- BeNaSb in P6_3/mmc, hexagonal: LDA highest zone-center phonon frequency of the computed cell 544.8 cm^-1
- Zn2RbBO3Br2 in R32, rhombohedral: GGA-PBEsol hole eff. mass (directional harmonic avg.) 2.147 m_e, G_H 13.09 GPa, Young's modulus (Voigt–Reuss–Hill average) 34.76 GPa, second-order elastic constant C11 86.60 GPa, second-order elastic constant C12 36.10 GPa
- InB4N5 in Imm2, orthorhombic, at a pressure of 1.5 GPa: r²SCAN unit cell dimension a 2.702 Å, b lattice parameter 14.03 Å, lattice constant c 3.869 Å, calculated density 5.166 g/cm3, nearest-neighbor distance averaged over all atoms 1.623 Å, shortest In–neighbor distance in the first coordination shell 2.050 Å
- TaCrF6 in Fm-3m, cubic: r²SCAN formation enthalpy -2.97 eV/atom